Sr2HfPbO6 (R3) by SevenNet-0 (machine-learned potential) (remark: without LO-TO splitting) → highest zone-center phonon 688 cm⁻¹
CuCo (Pmma) by EAM (force field) (remark: without LO-TO splitting) → highest zone-center phonon 297 cm⁻¹
La2Rh4IrAs3 (P-4m2) by r2SCAN (remark: without LO-TO splitting) → highest zone-center phonon 235 cm⁻¹
B<sub>7</sub>As<sub>3</sub>Sb<sub>4</sub> (R3) by PET-MAD-S 1.6 (machine-learned potential) (remark: without LO-TO splitting) → highest zone-center phonon 660 cm⁻¹
Nb<sub>2</sub>MoGa<sub>2</sub> (P4/mbm) by PET-OMAD-S (machine-learned potential) (remark: without LO-TO splitting) → highest zone-center phonon 320 cm⁻¹
MgTi2Pt4Zn (R-3m) by PET-OMat-S (machine-learned potential) (remark: without LO-TO splitting) → highest zone-center phonon 306 cm⁻¹
LiSmAg<sub>2</sub>P<sub>2</sub> (P-3m1) by PET-OMat-S (machine-learned potential) (remark: without LO-TO splitting) → highest zone-center phonon 312 cm⁻¹
Ba<sub>2</sub>CoOsO<sub>6</sub> (Fm-3m) by MACE-MPA-0 (machine-learned potential) (remark: not the ground state; without LO-TO splitting) → highest zone-center phonon 650 cm⁻¹